Calculated properties

Q: What does BEEF-vdW on rev-vdW-DF2 geometries give for an ordered monolayer of the carboxylic acid C12H24O2 (R-COOH → RCOO* + H*, R = undecyl, H* on a surface anion) on rutile TiO2, clean (110) surface (remark: this kind of calculation missed its lab check; sensitive to the slab's thickness; at one density or more, not every molecule is bonded to the surface; at one density or more, protons moved, so the layer isn't quite the equation's product)?
A: The grafting density giving the lowest per-molecule energy (of 2.61, 3.49 and 5.23) is 3.49 molecules/nm².

Q: What does BEEF-vdW on rev-vdW-DF2 geometries give for an ordered monolayer of the carboxylic acid C13H23F3O2 (R-COOH → RCOO* + ½ H2, R = 12,12,12-trifluorododecyl) on bare Ta(110) (remark: this kind of calculation missed its lab check; at one density or more, a carboxylate has bent over, and binds through its carbon too)?
A: The grafting density giving the lowest per-molecule energy (of 3.26, 3.72 and 4.35) is 3.26 molecules/nm².